{"compound": "Cu4Al", "space_group": "I4/m, no. 87", "method": "HSE06", "density of states within about 0.2 eV of the Fermi level [states/eV per atom]": 0.228}
{"compound": "Ca3Pt4Si2(010) surface", "space_group": "C2/m, no. 12", "system": "8.5 Å film", "method": "optB88-vdW", "density of states within about 0.2 eV of the Fermi level [states/eV per atom]": 0.507}
{"compound": "Ca3Pd2In3Ge(10-10) surface", "space_group": "P-62m, no. 189", "system": "13.1 Å film", "method": "vdW-DF-cx", "density of states within about 0.2 eV of the Fermi level [states/eV per atom]": 0.388}
{"compound": "MgLa2Cu2", "space_group": "P4/mbm", "system": "(101) surface, 5.2 Å film", "method": "vdW-DF-C09", "density of states within about 0.2 eV of the Fermi level [states/eV per atom]": 1.114}
{"compound": "HfZr2NbN4", "space_group": "P4/mmm", "system": "(110) surface, 9.0 Å film", "method": "r2SCAN", "density of states within about 0.2 eV of the Fermi level [states/eV per atom]": 0.307}
{"compound": "TaPt2", "system": "(001)-oriented film, about 8 Å thick ({11-20} on the underlying hexagonal axes), with V for the outermost Ta", "method": "PBEsol", "density of states within about 0.2 eV of the Fermi level [states/eV per atom]": 0.697}
{"compound": "Y2RhNiAl(100) surface", "space_group": "Imm2, no. 44", "system": "8.2 Å film", "method": "mBEEF", "density of states within about 0.2 eV of the Fermi level [states/eV per atom]": 0.793}
{"compound": "TaGa2Al", "space_group": "I4/mmm, no. 139", "method": "MS-B86bl", "density of states within about 0.2 eV of the Fermi level [states/eV per atom]": 0.185, "mean Fermi velocity [10⁵ m/s]": 3.519}
{"compound": "CaSc2In3", "space_group": "P4/mmm, no. 123", "method": "r2SCAN", "density of states within about 0.2 eV of the Fermi level [states/eV per atom]": 0.682}
{"compound": "Nb4W5Mo(110) surface", "space_group": "P4/mmm, no. 123", "system": "9.0 Å film", "method": "r2SCAN", "remark": "doubtful", "density of states within about 0.2 eV of the Fermi level [states/eV per atom]": 0.691}
{"compound": "Sc5SbSe4(010) surface", "space_group": "Immm, no. 71", "system": "9.7 Å film", "method": "r2SCAN", "density of states within about 0.2 eV of the Fermi level [states/eV per atom]": 0.673}
{"compound": "Zr2TiN(010) surface", "space_group": "Immm, no. 71", "system": "4.1 Å film", "method": "vdW-DF-C09", "density of states within about 0.2 eV of the Fermi level [states/eV per atom]": 0.731}